* TaN(001)–amorphous HfO2–TaN(001) junction with O added at an areal density of 4.8 nm⁻², Ta atom (bonded to 1 H at 1.75 Å and 5 N at 2.13 to 2.34 Å; bonded to the added H; 4.5 Å into the electrode from the electrode's other outer plane) at interstitial H (3.2 Å into the electrode from the electrode's outer plane) in a stack: r2SCAN ΔSCF (remark: atoms' shifts narrowly missed their lab check; one small model of the interface; the stack has a lower, rebuilt form) Ta 4f binding energy relative to gas-phase TaF5 (solid referenced to the Fermi level, gas to the vacuum level) -11.97 eV, Ta 4f BE shift vs. the mean BE inside the defect-free electrode -0.11 eV
* TaN(001)–amorphous Al2O3–TaN(001) junction with O added at an areal density of 4.8 nm⁻², Ta atom (bonded to 1 O at 2.08 Å, 5 N at 2.13 to 2.36 Å and 1 F at 2.18 Å; bonded to the added F; in the electrode's outer plane) at interstitial F (2.0 Å into the amorphous Al2O3 from the electrode's outer plane) in a stack: r2SCAN ΔSCF (remark: atoms' shifts narrowly missed their lab check; one small model of the interface; the stack has a lower, rebuilt form) Ta 4f binding energy relative to gas-phase TaF5 (solid referenced to the Fermi level, gas to the vacuum level) -11.19 eV, Ta 4f BE shift vs. the mean BE inside the defect-free electrode 0.55 eV